L10 CoNi (P4/mmm, #123), (110) face, 5.1 Å thick film / PET-OMat-S (machine-learned potential) / specific surface energy: 2.53 J/m^2
AgCuIn6 (C2/m), (110) surface, 11.7 Å film / PBEsol / density of states within about 0.2 eV of the Fermi energy: 0.412 states/eV per atom
1T-hafnium diselenide (P-3m1, #164), two-dimensional crystal, number of layers: 3 / PBE+D3(BJ) / cleavage energy: 0.46 J/m^2
CCl4OSc4, point defect V_Cl^{0} (site 1 of 2) in a sheet, 20 atoms/cell / PBEsol / thickness t measured between outermost atomic centres: 5.765 Å / mean outward NN displacement Δr around the defect: 0.054 Å / largest displacement of a host atom: 0.058 Å